Computed values

formula, case, functional, remark, result
In-Zn-O in the amorphous phase (In:Zn at. ratio 1:2), "Zn atom (bonded to 4 O; 3.19 Å from the defect) at interstitial H (charge -1; as H on metal; nearest metals Zn at 1.8 Å, In at 2.0 Å, Zn at 2.8 Å, Zn at 3.0 Å and In at 3.0 Å)", r2SCAN meta-GGA, "not checked against measurements; a learned potential made the glass; usually not the lowest form at this charge; without the cell's charged background, about 0.2 eV higher per unit of positive charge; with the core hole its sign may differ", "Zn 1s binding energy shift in the initial-state approximation, relative to the Zn mean in the pristine film -0.03 eV; Zn 1s BE shift (initial state only, same atom, defective minus pristine) -0.01 eV"
clean ZrN(100) slab, "etch step *Zr + *NH2 + HCl(g) → *Zr-Cl + NH3(g) (HCl turning NH2 into NH3; once the site has reacted with 2 HCl), surface area of 1.36 nm² per cell", rev-vdW-DF2//r²SCAN+rVV10, not checked against measurements; a better way to the gas may need less, product desorption energy 1.40 eV